K19InSn(CN2)11 (space group P1, triclinic) was studied in r²SCAN+rVV10, where its formation energy per atom equals -0.53 eV atom⁻¹.
Within DFT-r2SCAN, the (001) surface of Rb4Nb12O19 (space group I4/mmm) is found to have a surface energy σ of 0.17 J m-2.
Within DFT-r2SCAN, CsCo3S4 (space group P6/mmm, hexagonal) is found to have a mean atomic volume of 23.5 Å3/atom.
Cu3Ti4Te8 (space group P-3m1) was studied in DFT-r2SCAN (remark: the magnetic order is undecided), where its maximum atomic magnetic moment μ_max equals 0.79 Bohr magnetons, its magnetic polarization J equals 0.00 T, its unsigned degree of spin polarisation at EF equals 0.00 % and its E(lowest non-FM order) − E(FM) equals -2 meV per magnetic atom.
Within DFT-r2SCAN, CaCoGe (space group P4/nmm) is found to have a ρ of 4.98 g/cm^3, a crystal binding energy relative to isolated atoms of 3.99 eV atom⁻¹ and a total density of states (TDOS) at EF of 0.456 per eV per atom.
Within DFT-r2SCAN, YNi2Zn3 (space group P6/mmm, hexagonal) is found to have a shear modulus of 42 GPa and a Young's modulus E of 112 GPa.
The (011) face of NiCrO4 (space group Cmcm, orthorhombic) was studied in r²SCAN+U, where its surface energy σ equals 0.60 J m-2.
As measured, Cu3AsSe4 (I-42m) has a band gap of 0.88 eV (298 K). famatinite-type Cu3AsSe4 was studied in DFT-HSE06, where its calculated bandgap equals 0.00 eV.
The (301) surface of AgInGeS4 (space group I-4) was studied in DFT-r2SCAN, where its surface energy σ equals 0.45 J m-2.
ordered MgSe0.5S0.5 (space group Pnma, orthorhombic) was studied in DFT-r2SCAN, where its mean atomic volume equals 24.6 Å3/atom.
Within DFT-r2SCAN, beta-In2S3 is found to have a shear modulus of 22 GPa and a Young's modulus E of 59 GPa.
The (100) face of Sr7Ta2O12 (space group P2/c, monoclinic) was studied in DFT-r2SCAN, where its molecular CH4 adsorption energy (DFT, r2SCAN) equals -0.24 eV.
Within DFT-HSE06, NbMoO4 (space group P21, monoclinic) is found to have a calculated bandgap of 1.28 eV.
Zn2Al2Te5 (space group P21, monoclinic) was studied in HSEsol, where its magnetic moment per atom equals 0.00 μB per atom.
The (001) face of MgRuRhIrGeSi (space group Pnma, orthorhombic) was studied in DFT-r2SCAN (remark: on (001), O next to Mg and Rh, H to Ir), where its dissociative chemisorption energy of H2O with fragments on neighbouring sites at the r²SCAN level equals -0.99 eV.
The (110) face of Co28Al (space group I-43m, cubic) was studied in RPBE, where its RPBE ΔE_ads(*H) equals -0.38 eV, its RPBE ΔE_ads(*Cl) equals -1.38 eV and its difference in energy of adsorption (H minus Cl) at the GGA-RPBE level equals 1.00 eV.